DFT results

Crystal	Symmetry	System	Method	Remark	Result	observed
MgYAl	P-62m	(10-10) surface, 12.6 Å film	HSE12s	doubtful: it includes the strain energy of another functional's geometry	surface energy per unit area 1.44 J/m2	-
Pd6Rh2Mn	C2/m	-	MACE-MPA-0 (machine-learned potential)	not the ground state	formation energy -0.05 eV/atom	-
Zn3Zr3N	Fd-3m	substitutional Sb impurity at the Zn site (12-fold site), 1 in 12	DFT (r2SCAN)	-	unit-cell parameter a 12.17 Å; mean dopant–neighbour distance over the 12 closest atoms 2.933 Å; relative variation of the volume per atom 2.161 %	-
zinc-blende InP	F-43m	-	WC	-	theoretical widest DOS gap near the Fermi level E_F 0.461 eV; theoretical energy gap between occupied and unoccupied states 0.461 eV	band gap = 1.35 eV (cubic (-43m))
BiNiAsO5	P-1	substitutional Co impurity at the Ni site, 1 in 4	DFT (r2SCAN)	-	theoretical widest DOS gap near the Fermi level E_F 1.684 eV; theoretical energy gap between occupied and unoccupied states 1.684 eV	-
Ta2Ba3O7	I4/mmm	neutral missing Ta atom, 24-atom cell, from the pure elements	hybrid DFT (HSE06)	doubtful: it includes the strain energy of another functional's geometry	E_form 4.27 eV	-
Al5Ni2RuTi2(110)	P4/mmm	8.2 Å film	DFT (PBEsol)	-	electronic DOS in a window of about ±0.2 eV centered on the Fermi energy 0.648 states/eV per atom	-
SnGe3O8	P2/m	-	DFT (r2SCAN)	-	unit-cell parameter a 4.483 Å; b 2.959 Å; c 9.023 Å	-
HgCd4Se5	R3m	-	MACE-MPA-0+D3(BJ) (machine-learned potential)	-	bulk modulus B 44 GPa	-
Al8Pt4RhIr	P2/m	-	PET-OMat-S (machine-learned potential)	-	formation energy -1.00 eV/atom	-
ScYSi	I4/mmm	-	hybrid DFT (HSE06)	-	electronic DOS in a window of about ±0.2 eV centered on the Fermi energy 0.837 states/eV per atom	-
CoIr(11-20)	P-6m2	5.3 Å film	hybrid DFT (HSE06)	-	theoretical bandgap 0.00 eV	-
SnNi2Pu2(100)	P4/mbm	7.0 Å film	DFT (LDA)	not the ground state	net spin moment 2.11 μB/atom	-
VAgK2Se4(100)	Fddd	4.4 Å film	DFT (PBEsol)	-	net spin moment 0.25 μB/atom	-
HfTiTa2Se8	P-1	-	r2SCAN+rVV10	-	atomic volume 22.9 Å³/atom	-
TlCaBr3	-	substitutional In impurity at the Ca site in a sheet, 1 in 6	r2SCAN+D4	-	E_vac − E_VBM 4.78 eV	-